DFT results

formula	system	functional	result
fourth intermediate in the aqueous cleavage of the Si-N bond of SiF3-NHSiH3 (a cluster model of silicon nitride) by H3PO4	6 further explicit waters, etchant at 1 mol/L, associative path; at this point: adduct	B3LYP-D4/C-PCM	Si-N bond distance (bond to the leaving group) 1.951 Å
the second transition state in the aqueous cleavage of the Si-N bond of Si(OH)3-NHSiH3 (a cluster model of silicon nitride) by water	1 further explicit water, in pure water, associative path; at this point: Si-N breaks	B3LYP-D4/C-PCM	Si-N bond distance (bond to the leaving group) 2.423 Å; imaginary-mode frequency νi (magnitude) 164 1/cm
third intermediate in the aqueous cleavage of the Si-N bond of SiF3-NHSi(NH2)3 (a cluster model of silicon nitride) by water	3 further explicit waters, in pure water, associative path; at this point: adduct	B3LYP-D4/C-PCM	Si-N bond distance (bond to the leaving group) 1.961 Å; new Si–O bond length 1.638 Å; angle subtended at the central atom by the added group and the leaving group 88 degrees
the third transition state in the aqueous cleavage of the Si-N bond of Si(NH2)(OH)2-NH2 (a cluster model of silicon nitride) by two HF	3 further explicit waters, etchant at 1 mol/L, its parts already together, associative path; at this point: Si-F forms	B3LYP-D4/C-PCM	Si-N bond distance (bond to the leaving group) 1.929 Å; imaginary-mode frequency νi (magnitude) 152 1/cm; forming Si–F bond distance 2.466 Å; forming bond–leaving group bond angle 93 degrees